Simulation summary

vacancy (CN = 4 site) neighboring Ti and Sc (HfO2 host, Δμ(O) = −4.5 eV) by VASP (PBEsol, Makov-Payne) → optical depth of the first electron 2.29 eV